Q: What does PET-OMat-S (machine-learned potential) give for CoPd5HfGe4 [Amm2]?
A: The Debye temperature from elastic constants is 260.9 K.

Task: estimate the DFT-HSE06 result for ZrSe [Cmcm].
Answer: Debye temperature from elastic constants 405.6 K

Task: estimate the DFT-HSE06 result for BaSr3Cu2As2O2 [Pm].
Answer: Debye temperature from elastic constants 303.2 K

Q: What does DFT-r2SCAN give for Ga₄SeS₃Te₂ [No. 8]?
A: The Debye temperature from elastic constants is 241.2 K.

Task: estimate the SevenNet-l3i5 (machine-learned potential) result for ZnCu3O4 [Pm-3m].
Answer: Debye temperature from elastic constants 417.3 K

Task: estimate the DFT-r2SCAN result for LaY₃Ni₄O₁₀ [No. 6].
Answer: Debye temperature from elastic constants 479.0 K

Q: What does DFT-PBEsol give for TiRh5 [Cmmm]?
A: The Debye temperature from elastic constants is 501.4 K.

Q: What does DFT-PBEsol give for Sc2ZrN3 [Immm]?
A: The Debye temperature from elastic constants is 832.8 K.

Task: estimate the DFT-PBEsol result for Ca₂SnTe₃ [No. 164].
Answer: Debye temperature from elastic constants 230.6 K

Q: What does DFT-r2SCAN give for Mg₆Se₂STe₃ [No. 157]?
A: The Debye temperature from elastic constants is 233.4 K.

Q: What does SevenNet-l3i5 (machine-learned potential) give for BaSr2Lu4O9 [R32]?
A: The Debye temperature from elastic constants is 361.7 K.

Task: estimate the DFT-PBEsol result for NaLiO₂ [No. 194].
Answer: Debye temperature from elastic constants 610.2 K

Task: estimate the DFT-PBEsol result for CaY₃Bi₄ [No. 13].
Answer: Debye temperature from elastic constants 184.2 K

Q: What does DFT-PBEsol give for ScCo₂Ga₃ [No. 63]?
A: The Debye temperature from elastic constants is 380.7 K.

Task: estimate the DFT-PBEsol result for CsSrTeF [No. 129].
Answer: Debye temperature from elastic constants 143.2 K

Q: What does DFT-PBEsol give for YZr2Zn [P4mm]?
A: The Debye temperature from elastic constants is 276.1 K.